Calculated properties

compound & symmetry & case & functional & remark & result \\
\hline
non-crystalline Ga-Zn oxide of metal composition Ga:Zn = 5:1 & - & Ga atom (bonded to 4 O; 3.32 Å from the defect) at interstitial H (charge +1; as a hydroxyl; nearest metals Ga at 2.4 Å, Zn at 2.4 Å, Ga at 2.6 Å, Ga at 3.1 Å and Ga at 3.2 Å) & r2SCAN & not checked against measurements; a learned potential made the glass; without the cell's charged background, about 0.2 eV higher per unit of positive charge; with the core hole its sign may differ & initial-state ΔBE(Ga 1s) vs. the Ga mean in the defect-free film 0.26 eV; initial-state Ga 1s core-level binding energy shift relative to the same atom in the defect-free structure 0.16 eV \\
SiCl$_{2}$I/TiSi(210) adsorption system (Si-terminated surface, crystal axes chosen so that b < c < a) & - & - & optB88-vdW//rev-vdW-DF2 & the same calculation in rev-vdW-DF2 missed its lab check; some starts fell apart, so it may be short-lived & ΔE$_{f}$ [HCl(g)/SiH$_{4}$(g)/HI(g)/H$_{2}$(g) reference] -4.26 eV \\
SiH$_{2}$F$_{2}$(a) → SiH$_{2}$F(a) + F(a) on the Rh(211) facet & - & - & RPBE//rev-vdW-DF2 & it probably has a faster way to split; only an estimate, as no saddle converged; a reactant or product has no intact minimum & transition-state energy relative to the gas-phase reactant -0.13 eV \\
ligand substitution in aqueous medium according to [Zn(H$_{2}$PO$_{4}$)(H$_{2}$O)$_{5}$]⁺ + H$_{2}$PO$_{4}$⁻ → [Zn(H$_{2}$PO$_{4}$)$_{2}$(H$_{2}$O)$_{3}$] + 2 H$_{2}$O & - & ligand, in any protonation state: phosphate & r2SCAN-D4/SMD//B3LYP-D4 with no outer waters & the same calculation in ωB97M-V/SMD missed its lab check; the method's mean absolute error on like measurements is 8.8 log units & log10 of the stability constant at 25 °C 5.8 \\
gaseous ReO2Cl⁻ & - & doublet, anion of: chlorodioxorhenium & ωB97X-D3(BJ) & - & zero-point energy E$_{ZP}$ 0.182 eV \\
antipolar Pbca ZrO$_{2}$ (100) slab in vacuum (7 cation layers) & - & indexed on a 10.1 × 5.3 × 5.1 Å cell, bare & HSE06 on r2SCAN+rVV10 geometries & not checked against measurements; the k-mesh can miss a band edge & ionisation potential referenced to the higher of the two faces' vacuum levels 8.10 eV; IP (surface with the lower vacuum level) 8.00 eV; electron affinity χ on the side with the higher vacuum level 3.20 eV; electron affinity relative to the lower of the film's two vacuum levels 3.10 eV; calculated VBM–CBM gap (counting any surface states) 4.90 eV \\
P at the Σ9 (114)[1-10] symmetric tilt grain boundary in bcc Mo & - & one solute atom per 0.84 nm² & r2SCAN & this method missed its lab check & solute segregation energy to the lowest-energy site from a substitutional site in bulk Mo (negative if bound) -2.12 eV \\
α-quartz SiO$_{2}$ & - & Nb at the Si position & r2SCAN & the spin is unsure & number of unpaired electrons in the +1 charge state 0.0; number of unpaired electrons in the 0 charge state 1; number of unpaired electrons in the -1 charge state 0.0; number of unpaired electrons in the -2 charge state 1; Nb site-projected magnetic moment inside the PAW augmentation sphere, defect charge 0 0.71 μ_B; Nb site-projected magnetic moment inside the PAW augmentation sphere, defect charge -2 0.66 μ_B \\
gas-phase dissociative ionization e⁻ + GeH2(OMe)2 → GeH2(OMe) + OCH3⁺ (rearranged) + 2 e⁻ & - & - & ωB97M-V//ωB97X-D3(BJ) & not checked against measurements & reaction threshold energy from thermochemistry at 0 K 10.99 eV \\
SiHOC(CF$_{3}$)(CHC(CF$_{3}$)(O))_ad → hfac_ad + SiH_ad at the iridium (111) surface & - & hfac: hexafluoroacetylacetonate & r2SCAN+rVV10//rev-vdW-DF2 & the same calculation in rev-vdW-DF2 missed its lab check & reaction barrier measured from the adsorbed reactant 0.73 eV \\
amorphous In-Ga-Zn oxide (In:Ga:Zn = 1:1:4) & - & O atom (of those within 4 Å) whose 1s level changes most at an O vacancy (charge +2) & LAK ΔSCF on r2SCAN geometries & not checked against measurements; a learned potential made the glass; without the cell's charged background, about 0.2 eV higher per unit of positive charge; some sites include a lasting rearrangement of the glass & mean O 1s core-level binding-energy shift over 16 sites (relative to the O mean in the defect-free film) 0.37 eV; ΔBE(O 1s) relative to the O mean in the defect-free film (min of 16 sites) -0.69 eV; XPS binding-energy shift of O 1s from the oxygen average in the defect-free film (highest value among 16 sites) 1.31 eV; avg. ΔBE(O 1s) (4 sites bonded to 1 In + 1 Ga + 1 Zn, vs. mean O BE of the defect-free film) 0.36 eV; avg. ΔBE(O 1s) (3 sites bonded to 4 Zn, vs. mean O BE of the defect-free film) 0.45 eV \\
OH-terminated amorphous Al$_{2}$O$_{3}$ (7.2 OH nm⁻²) & - & reaction Mo(CO)6 → Mo(CO)5* + CO at a full inhibitor layer of (dimethylamino)dimethyl(octyl)silane (bound by SiMe2(nOct)(NMe2) + H* → SiC10H23* + C2H7N; 2.7 per nm²), less one molecule per cell,, 1.11 nm² cell & r2SCAN+rVV10 & not checked against measurements; one patch of a glass that a learned potential made; the separated products may be too high; the slab has a lower form & reaction energy from the separated reactants to the separated products 0.89 eV \\
a shorted capacitor of polar (Pca21) Hf0.5Zr0.5O2 (001) between W(110) electrodes & - & 8 cation planes thick, ordered alloy, bcc W strained to fit the film, single domain, polarization counted from cubic fluorite, with Si in place of all the outermost cations at its top interface & PBEsol with a finer k-mesh on r2SCAN+rVV10 geometries & not checked against measurements; an interface reacted & excess energy of the P↑ state over the P↓ state 0.12 J m-2 \\
Pb + Bi system (two neutral atoms in free space) & - & lowest electronic state found, relative to the separate atoms & scalar-relativistic PBE0 & not checked against measurements & potential energy of interaction with the atoms 0.45 Å apart 8678.1 eV; potential energy of interaction with the atoms 0.5 Å apart 6109.6 eV; potential energy of interaction with the atoms 0.6 Å apart 3299.0 eV; potential energy of interaction with the atoms 0.7 Å apart 1914.3 eV; potential energy of interaction with the atoms 0.8 Å apart 1153.3 eV; potential energy of interaction with the atoms 0.9 Å apart 718.0 eV \\
baddeleyite-type HfO$_{2}$ & - & C at the O position, on the O site with 3 Hf neighbours at a mean 2.08 Å, net spin 1 μB at charge +5 and 0 μB at charge +4 & HISS & it has rearranged away from the named sites; one charge is never the lowest (negative U); such values missed their lab check & vertical emission energy for radiative electron capture at charge state +5 1.45 eV \\
amorphous In-Zn oxide (In:Zn = 1:1) & - & O atom (bonded to 3 In; 3.84 Å from the defect) at interstitial H (charge -1; as H on metal; nearest metals Zn at 1.7 Å, In at 1.8 Å, Zn at 2.5 Å, In at 2.8 Å and Zn at 3.3 Å) & r2SCAN & such values missed their lab check; a learned potential made the glass; usually not the lowest form at this charge & C_Q(¹⁷O) 5.56 MHz; electric-field-gradient (EFG) asymmetry η 0.30 \\
HfF$_{4}$(100) & - & reaction Hf(CO)* + CO(g) → Hf(CO)2* at a top Hf atom (originally bonded to 6 F), 1.52 nm² cell & HSE06-D3(BJ)//r2SCAN+rVV10 & not checked against measurements & reaction energy for uptake of the ligand -0.24 eV \\
an O vacancy with added 2 F near the interface of amorphous SiO2 on amorphous InGaZnO4 & - & 1.2 Å into the amorphous InGaZnO4 from interface 2 & HISS & one site in one model; shallow levels aren't counted & stable charge state across the a-InGaZnO$_{4}$ band gap 0.00 e \\
Ti in place of one Ni atom 2.1 Å below the Al/Ni-terminated NiAl(110) surface & - & - & rev-vdW-DF2 & - & vertical position of Ti above the clean surface's outermost atoms -1.81 Å; Ti offset from the lattice site 0.34 Å; distance between Ti and the closest Ni atom 2.50 Å; distance between Ti and the closest Al atom 2.63 Å; Ti Bader charge 0.90 e; maximal displacement magnitude among host atoms 0.40 Å \\
InRh$_{2}$La$_{2}$ & P4/mbm, no. 127 & r2SCAN structure & PBEsol + Boltzmann transport with a constant mean free path & the same calculation in r2SCAN missed its lab check & ordinary R$_{H}$ at 295 K (H ∥ a, low-field limit, negative if electron-like) -2.37 ×10⁻¹⁰ m³/C; low-field ordinary R$_{H}$ (295 K, H ∥ c) -7.28 ×10⁻¹⁰ m³/C; direction-averaged ordinary low-field Hall coefficient R$_{H}$ at 295 K (negative for electrons) -4.00 ×10⁻¹⁰ m³/C \\
threefold-coordinated Si atom with one dangling bond and three Si neighbours, near the interface between HfO$_{2}$ and Si(001) & - & 0.6 Å into the Si from interface 1, the upper (001) face of Si against HfO2, total charge 0, reaction: Si-H → bare Si + H in a nearby bond & HISS & one path at one site in one model; the products have a lower arrangement; the same calculation in HSE06 missed its lab check & reverse barrier 0.69 eV; reaction energy (negative = exothermic) 1.98 eV \\
amorphous Ga-Zn oxide (Ga:Zn = 1:5) & - & Zn atom (bonded to 4 O; 3.69 Å from the defect) at interstitial H (charge -1; as a hydroxyl; nearest metals Zn at 2.5 Å, Zn at 2.6 Å, Zn at 2.7 Å, Zn at 3.0 Å and Zn at 3.0 Å) & HSE06 on r2SCAN geometries & such values missed their lab check; a learned potential made the glass; it may ionize in a larger cell; metals trap two of the electrons, and in HSE06 such forms are almost never as stable as charge +1 & C_Q(⁶⁷Zn) -21.6 MHz \\
gas-phase electron–TaH$_{2}$Cl collision process yielding the TaHCl⁺ fragment ion, a neutral H atom and 2 free electrons & - & - & CCSD(T)//ωB97X-D3(BJ) & not checked against measurements & reaction threshold energy from thermochemistry at 0 K 10.70 eV \\
bare Ru(0001) & - & band of the symmetric Ru-N stretch of NH2 bonded to two Ru (mixed with the skeletal bend at Ru bonded to N and 9 Ru; one mode per cell) at the reacting site after the step NH3 → NH2* + H* (NH3 dissociates at a bond to H), 1.0 nm² cell & r2SCAN+rVV10 & not checked against measurements; the product may have lower forms & infrared intensity I$_{⊥}$ (per cell, field perpendicular to the surface plane) 0.6 km/mol \\
AlB$_{2}$ & P6/mmm, no. 191 & - & r2SCAN + Boltzmann transport with electron-phonon scattering & this method missed its lab check on Hall coefficients for a constant mean free path & ordinary R$_{H}$ at 295 K (H ∥ a, low-field limit, negative if electron-like) -1.63 ×10⁻¹⁰ m³/C; low-field ordinary R$_{H}$ (295 K, H ∥ c) 0.329 ×10⁻¹⁰ m³/C; direction-averaged ordinary low-field Hall coefficient R$_{H}$ at 295 K (negative for electrons) -0.974 ×10⁻¹⁰ m³/C; phonon-limited Hall mobility at 295 K from direction-averaged transport coefficients 25 cm²/Vs \\
C dangling bond (backed by three Si, a C adatom over a second-layer C) near the interface of nitrided SiO2 on the polar faces of 4H-SiC & - & 0.5 Å into the amorphous SiO2 from interface 1, the Si face, (0001), of 4H-SiC against nitrided SiO2, total charge +1, reaction: C-H + H on an anion → bare C + H2 & r2SCAN & one path at one site in one model; the bonds that change differ from those named; an end point may not be fully relaxed; more than one step, with one saddle converged; the path dips below its start; the reactants have a lower arrangement; only H's modes are counted; the same calculation in HSE06 missed its lab check & ZPE correction to E$_{a}$,fwd with ordinary hydrogen (protium) -0.247 eV; forward-barrier shift from zero-point motion with deuterium -0.175 eV; zero-point energy correction to the reverse barrier for hydrogen 0.015 eV; zero-point contribution to the barrier of the back reaction with deuterium 0.011 eV; reaction ZPE change, products minus reactants, with ¹H -0.262 eV; zero-point energy correction to the reaction energy, with deuterium -0.185 eV \\
wurtzite Al$_{0.75}$Sc$_{0.25}$N in which Mg replaces 18.8% of the cations and 6.25% of the N sites are left vacant for charge compensation & - & stress-free, one quasi-random Al27Sc12Mg9N45 cell & r2SCAN & not checked against measurements & unit-cell dimension a 3.333 Å; c-axis lattice parameter 4.850 Å \\
gas-phase oxidative addition of NH$_{3}$ to Co(CH$_{2}$CHCH$_{2}$)(CO)$_{2}$ to form CoH(CH$_{2}$CHCH$_{2}$)(NH$_{2}$)(CO)$_{2}$ & - & - & transition-state theory with Eckart tunneling on CCSD(T)//ωB97X-D3(BJ) & the same calculation in ωB97M-V missed its lab check on rates; a large T1 diagnostic; may be far slower at low pressure; its basis overbinds saddles with such heavy atoms, so the barrier is probably too low & log10 of the high-pressure-limit rate constant (cm³ molecule⁻¹ s⁻¹) at 100 °C -31.4; log10 of the high-pressure-limit rate constant (cm³ molecule⁻¹ s⁻¹) at 200 °C -27.6; log10 of the high-pressure-limit rate constant (cm³ molecule⁻¹ s⁻¹) at 300 °C -25.1; log10 of the high-pressure-limit rate constant (cm³ molecule⁻¹ s⁻¹) at 400 °C -23.3 \\
reaction SiH3CH3* → CH3* + SiH3* on Si-terminated IrSi(011) (axes b < a < c) precovered with 3.2 (Cp) per nm² & - & 1.57 nm² cell & harmonic transition-state theory on rev-vdW-DF2 & this method missed its lab check on clean surfaces' barriers; only an estimate, as no saddle converged & log₁₀ of the forward rate constant k$_{f}$ (s⁻¹) at 200 °C -8.0; log₁₀ of the forward rate constant k$_{f}$ (s⁻¹) at 300 °C -4.7; log₁₀ of the forward rate constant k$_{f}$ (s⁻¹) at 400 °C -2.3; 300 °C reverse rate constant per site at unit coverages, log10(k/s⁻¹) -14.2; log10 of the probability of reaction per impinging gas molecule at 300 °C, provided the layer does not block it -17.3 \\
gaseous Y(OMe)2⁻ & - & singlet, anion of: dimethoxoyttrium & ωB97X-D3(BJ) & - & zero-point energy E$_{ZP}$ 2.198 eV \\
reactant-side complex (gas-phase oxidative addition, RhCl(CO) + N$_{2}$H$_{4}$ → Rh(NH$_{2}$)$_{2}$Cl(CO)) & - & triplet & ωB97M-V//ωB97X-D3(BJ) & not checked against measurements & H(298 K) − ΣH(free reactants, 298 K) -96.0 kJ mol⁻¹ \\
bare W(110) & - & reaction SiMe3Cl → SiMe3* + Cl* (SiMe3Cl = chlorotrimethylsilane), 1.13 nm² cell & RPBE//r2SCAN+rVV10 & r2SCAN+rVV10 missed its lab check on barriers & activation energy from the adsorbed state 0.73 eV; E$_{TS}$ relative to the separated reactants 0.99 eV \\